tetragonal Hf3Ge2 [P4/mbm, No. 127], (101) slab, slab thickness = 4.9 Å
functional: optB88-vdW
work function φ: 4.3 eV

cubic Hf3TiN [Pm-3m, No. 221]
functional: r²SCAN
a-axis lattice constant: 4.440 Å
volumetric mass density: 11.33 g/cm³
average nearest-neighbor distance: 2.404 Å
mean bond length at the Ti site for 12-fold coordination: 3.139 Å

triclinic Cu4As4ClF19 [P1, No. 1]
functional: HSE06+D3(BJ)
remark: not the ground state
theoretical energy gap between occupied and unoccupied states: 4.081 eV
maximum local spin moment: 0.842 Bohr magnetons

B2 cobalt monosilicide, Zn replacing Co, on 1 of 16 sublattice sites
functional: GGA-PBEsol
ΔE_sub: 2.8 eV

HfWN [P3m1]
functional: GGA-PBEsol
softest optical mode frequency at q = 0 (negative if unstable): 113.9 cm⁻¹

rhombohedral Ta2VMo3 [R-3m, No. 166]
functional: PET-OMAD-S (machine-learned potential)
polycrystalline shear modulus in the Voigt-Reuss-Hill approximation: 63.23 GPa
Hill-averaged Young's modulus: 173.1 GPa
highest phonon frequency at q = 0 for the cell used in the calculation: 395.1 cm⁻¹
mixing enthalpy with respect to Fd-3m TaV2 and Fd-3m TaMo2: -43.54 meV per atom
Poisson's ratio (Voigt–Reuss–Hill average): 0.369
v_L (polycrystal): 5.024 km/s

cubic MnCo2Sn [Fm-3m, No. 225], Li replacing Co, 12.5% Li substitution
functional: GGA-PBEsol
a-axis lattice constant: 5.918 Å
avg. dopant–NN distance (8 neighbors): 2.574 Å
change in average atomic volume: 0.891 %

rhombohedral MgZn6S7 [R3m, No. 160], As replacing S (site 7 of 7), on 1 of 21 sublattice sites
functional: r²SCAN
remark: doubtful
theoretical energy gap between occupied and unoccupied states: 0.353 eV

RbTlIn2I4 [P2/m]
functional: mBEEF
electron band mass: 0.39 mₑ

tetragonal Ge2Si3 [I-4m2, No. 119], neutral Ge self-interstitial, simulation box of 50 atoms
functional: r²SCAN
theoretical maximum bandgap in the neighbourhood of the Fermi energy: 0.581 eV
theoretical energy gap between occupied and unoccupied states: 0.000 eV

cubic Ir4InSe8 [F-43m, No. 216]
functional: PET-MAD-S 1.6 (machine-learned potential)
softest optical mode frequency at q = 0 (negative if unstable): 70.92 cm⁻¹

orthorhombic La2WO6 [Pmn2_1, No. 31], (010) slab, slab thickness = 8.8 Å
functional: GGA-PBEsol
electron affinity: 3.4 eV

tetragonal La2AgAl7 [P-4m2, No. 115]
functional: r2SCAN+D3(BJ)-ATM+SOC
near-Fermi-level density of states (DOS, window half-width ≈ 0.4 eV): 0.328 states/eV per atom

monoclinic SrCaCr2O8 [C2/m, No. 12]
functional: CHGNet 0.3.0 (machine-learned potential)
highest phonon frequency at q = 0 for the cell used in the calculation: 846.7 cm⁻¹
mixing enthalpy with respect to Imma CaCrO4 and Imma SrCrO4: 1.549 meV per atom

MgZn3Hf4N8 [C2]
functional: SevenNet-0+D3(BJ) (machine-learned potential)
enthalpy of formation: -1.1 eV atom⁻¹

hexagonal TiVC2 [P6_3/mmc, No. 194]
functional: GGA-PBEsol
bulk modulus: 295 GPa

monoclinic Ag2Au3In [C2, No. 5]
functional: r²SCAN
near-Fermi-level density of states (DOS, window half-width ≈ 0.4 eV): 0.297 states/eV per atom
mixing enthalpy with respect to R32 Ag5In and R32 Au5In: -50.12 meV per atom

Ba3Mg2 [P4/mmm]
functional: N12
theoretical bandgap energy: 0.0 eV

hexagonal MgSc2B6 [P6/mmm, No. 191]
functional: r2SCAN+SOC
enthalpy of formation: -0.7 eV atom⁻¹

tetragonal Au5SiSb [P4/mmm, No. 123], neutral N at an interstitial site, 28-atom simulation cell, with respect to the elemental phases
functional: r²SCAN
remark: doubtful: it includes the strain energy of another functional's geometry
formation energy E_f: 2.4 eV

RhCo2Pt, (100) surface slab, thickness ~7 Å, Ru replacing the outermost Co atoms
functional: GGA-PBEsol
net magnetization: 0.5 μ_B/atom

hexagonal YNiSn [P-62m, No. 189]
functional: r²SCAN
a-axis lattice constant: 7.252 Å
cell length c: 3.918 Å
volumetric mass density: 7.434 g/cm³
average nearest-neighbor distance: 2.790 Å
shortest nearest-neighbor distance: 2.698 Å

alpha-vanadium pentoxide, Sc replacing vanadium, on 1 of 8 sublattice sites
functional: r²SCAN
remark: doubtful
ΔE_sub: 1.4 eV

rhombohedral Bi4SeS2 [R-3m, No. 166], neutral Se monovacancy, simulation box of 28 atoms
functional: r2SCAN+D3(BJ)
near-Fermi-level density of states (DOS, window half-width ≈ 0.4 eV): 0.254 states/eV per atom

rhombohedral Sr2CaP2O8 [R-3m, No. 166]
functional: r²SCAN
a-axis lattice constant: 5.350 Å
cell length c: 19.52 Å
volumetric mass density: 4.171 g/cm³
average nearest-neighbor distance: 1.738 Å
mean bond length at the P site for 4-fold coordination: 1.540 Å

orthorhombic Ca2LaIr [Pnma, No. 62], (010) slab, slab thickness = 14.4 Å
functional: GGA-PBEsol
near-Fermi-level density of states (DOS, window half-width ≈ 0.2 eV): 0.859 states/eV per atom

orthorhombic MgLa2Zn4In3 [C222, No. 21], Pb replacing In (4-fold site), on 1 of 9 sublattice sites
functional: r2SCAN+SOC
near-Fermi-level density of states (DOS, window half-width ≈ 0.4 eV): 0.342 states/eV per atom

CdHg3SSe3 [Amm2]
functional: LAK
remark: doubtful: it includes the strain energy of another functional's geometry
enthalpy of formation: -0.2 eV atom⁻¹

stannite-type copper zinc germanium sulfide, Cd replacing Zn, on 1 of 5 sublattice sites
functional: r2SCAN+rVV10
theoretical maximum bandgap in the neighbourhood of the Fermi energy: 0.793 eV
theoretical energy gap between occupied and unoccupied states: 0.793 eV
observed: undoped Cu2ZnGeS4 (stannite, I-42m): band gap = 2.25 eV (300 K, direct)

monoclinic Ga2V2O7 [C2/m, No. 12], (010) slab, slab thickness = 12.8 Å
functional: r²SCAN
γ_surf: 1.0 J/m²

Hf2GaN [R-3m], (11-20) surface, 4.8 Å film
functional: r²SCAN
theoretical bandgap energy: 0.0 eV

cubic CeSn3S8 [Pm-3m, No. 221]
functional: GGA-PBEsol
mean atomic volume: 22 Å³ per atom